Computed values

DFT (PBEsol) run on rhombohedral Sc4Hf3TaN8 in R-3m, Zr-for-Hf substitution, 1 out of 6 finished: ΔE_sub = 0.03 eV
hybrid DFT (HSE06) run on tetragonal TaPt2(110) surface in I4/mmm, 4.8 Å thick finished: density of states within about 0.2 eV of the Fermi energy = 0.560 states/eV per atom
r2SCAN-L run on MoSn2 in I4/mcm, Ge substituting for Sn, 1 in 16 (remark: doubtful: it includes the strain energy of another functional's geometry) finished: ΔE_sub = 0.17 eV
DFT (r2SCAN) run on orthorhombic CuB4O7 in Cmcm, Si-for-B substitution (site 2 of 2), 1 out of 16 finished: a = 10.94 Å, lattice parameter b = 6.546 Å, cell parameter along the c axis = 5.161 Å, average distance from the impurity site to the 4 nearest atoms = 1.606 Å, atomic volume change ΔΩ/Ω0 = 3.456 %